Calculated properties

Within r²SCAN, BaPdRuSi2 (space group #119) is found to have a reflectance at 589 nm of 43.92 %, a 589 nm refractive index of 2.769, an extinction coefficient at 589 nm of 2.354, a 193 nm refractive index of 1.758 and an extinction coefficient at 193 nm of 1.389.

Within r²SCAN, Ti3Si (space group #59) is found to have a heat of formation of -0.49 eV/atom.

Within rev-vdW-DF2, a 2D form of In2O (2L, θ = 180°, In atop In) is found to have a workfunction of 4.30 eV.

Within N12, Pd2NiPtSi2 (space group #115) (superlattice, 1/1 stacking) is found to have a heat of formation of -0.80 eV/atom.